Calculated properties

formula & case & theory & remark & result \\
\hline
Re(0001) on Sc2O3(110) (bixbyite structure) & - & r²SCAN+rVV10 with HSE06 band edges & - & n-type Schottky barrier height 2.21 eV \\
C54-TiSi$_2$(010)//Si(001) interface, Co on Ti site & at a coverage of 1.35 × 10¹⁴ atoms cm⁻² & r²SCAN & another sort of site lies lower; an idealized interface; this method failed its lab check & electron Schottky barrier height 0.38 eV; SBH for holes 0.40 eV \\
CrB contact to AlGaAs$_2$ (001) & - & r²SCAN with HSE06 band edges & this method failed its lab check & n-type Schottky barrier height 0.72 eV; p-type Schottky barrier height 1.02 eV \\
Pbcn V2C(010) on R-3m B(10-11) & - & r²SCAN+rVV10 with HSE06 band edges & this method failed a lab check: a barrier's change between two metals on one substrate & n-type Schottky barrier height 1.44 eV; p-type Schottky barrier height 0.61 eV \\